Computed values

Task: estimate the GGA-PBEsol result for In on the Si site in Nb4SiC2 in Cmcm (on 1 of 6 sublattice sites).
Answer: substitutional energy 2.3 eV

Q: What does r²SCAN give for Fe on the Os site in OsClBr3 in Cc (on 1 of 6 sublattice sites) (remark: doubtful: it includes the strain energy of another functional's geometry)?
A: The substitutional energy is -1.9 eV.

Task: estimate the r²SCAN result for the (101) surface of IrAuSn4 in P4/mmm (11.3 Å film).
Answer: N(E) within ~0.2 eV of E_F 0.377 states/eV per atom

Q: What does r²SCAN give for the (110) surface of TiV2Cr in P4/mmm (6.2 Å film)?
A: The N(E) within ~0.2 eV of E_F is 1.152 states/eV per atom.

Task: estimate the PBEsol+DMFT result for the Fe-Co-Pt compound Fe2Co3Pt in P4/mmm.
Answer: largest persistent d-electron local moment in the paramagnet 2.441 μ_B and maximum short-time (τ = 0) d-shell moment 2.703 μ_B

Q: What does r²SCAN give for In4Bi3SbS8 in R-3m?
A: The atomic volume is 26 Å³ per atom.

Task: estimate the TASK result for the (101) facet of Co-In compound CoIn2 in I4/mcm (film thickness 6.3 Å).
Answer: N(E) within ~0.2 eV of E_F 0.526 states/eV per atom and spin polarization ratio near the Fermi energy -21.30 %

Q: What does DFT-LDA give for the (100) facet of Y3Te2Se in I4/mmm (film thickness 8.4 Å)?
A: The work function Φ is 3.5 eV.